Computed values

gaseous W(NtBu)2⁺, doublet, cation of: bis(tert-butylimido)tungsten
functional: ωB97X-D3(BJ)
distance between the central W atom and a coordinating N atom: 1.713 Å
N–W–N interatomic angle: 110 deg

gaseous W(NH2)⁻, quintet, anion of: amidotungsten
functional: ωB97X-D3(BJ)
W–N distance: 2.014 Å

the gas-phase reaction WF6 + Si(NH2)(OSiH3)3 → W(NHSi(OSiH3)3)F5 + HF, second reactant: a molecular model of an amino group on oxide; surface modeled: silicon oxynitride
functional: ωB97X-D3(BJ)
newly formed W–N bond distance in product 1: 1.92 Å
Mayer bond order of the new W-N bond in the first product: 1.32
W Hirshfeld charge (first product): 0.94 e
r_H–F (new bond in product 2): 0.93 Å
MBO(H–F) for the new bond in the second product: 0.97